Calculated properties

alpha-quartz germanium dioxide, complex formed by substitutional Y on the Ge site and substitutional Y on the Ge site, charge -1, spin 1/2, about C1 symmetry, nucleus: Y with 7 O at 2.09 to 3.01 Å, part of the defect, 4.74 Å from the atom with the most spin / PBEsol on HSE06 geometries (remark: this charge is never the stable one) / N↑ − N↓ in the atom's Voronoi cell 0.003 electrons
amorphous indium-zinc oxide (1:1 In:Zn), O atom (bonded to 3 In; to 4 In without the defect; 2.71 Å from the defect) at an O vacancy (charge +2; the missing O was bonded to 4 In; nearest metals In at 2.3 Å, In at 2.5 Å, In at 2.7 Å, In at 2.8 Å and Zn at 3.1 Å) / HSE06 on r2SCAN geometries (remark: such values missed their lab check; a learned potential made the glass; includes a lasting rearrangement of the glass) / ¹⁷O NMR quadrupolar coupling parameter C_Q 5.37 MHz
P-segregated Rh(111)/Ti(0001) coincidence interface, areal solute density 1/1.00 nm⁻², commensurate 16:13 surface cells, θ = 13.9°, ε(Ti) = 1.6%, 1.6% / DFT (r2SCAN) (remark: not checked against measurements; an idealized interface, with no sites tried inside the Ti; the conductor would break within itself first) / surface segregation energy E_seg^surf relative to substitution in bulk Rh, solute on the Rh fracture surface (negative if bound) -1.88 eV
hydroxylated bixbyite In2O3(111) surface with a bridging OH density of 3.4 nm⁻², reaction O-InMe2* + OH → O-InMe(OH)* + Me (ligand's substitution by a radical; following O-H* + InMe3 → O-InMe2* + CH4; the grafted In is bonded to one O and one OH of the surface), periodic surface cell, 1.78 nm² / HSE06-D3(BJ)//r2SCAN+rVV10 (remark: not checked against measurements) / E(separated products, best site found) − E(separated reactants) -1.37 eV / reaction energy ΔE, separated reactants → adsorbed products (before desorption) -1.17 eV